Computed values

Task: estimate the DD-PBE0 on HSE06 geometries result for N on O's site next to a vacancy of O in α-Al2O3 [R-3c] (charge 0, spin 1/2, about C1 symmetry, nucleus: Al with 5 O at 1.85 to 1.94 Å, with the most spin).
Answer: quadrupole coupling eQVzz/h of ²⁷Al 6.23 MHz and net spin on the atom (in its Voronoi cell) 0.262 electrons

Q: What does PBEsol on HSE06 geometries give for a P atom occupying an Al lattice site (PAl) in wurtzite AlN (charge -3, spin 1/2, about C1 symmetry, nucleus: Al with 4 N at 1.85 to 1.90 Å, 4.67 Å from the atom with the most spin) (remark: this charge is never the stable one)?
A: The quadrupole coupling eQVzz/h of ²⁷Al is -3.09 MHz and the net spin on the atom (in its Voronoi cell) is 0.007 electrons.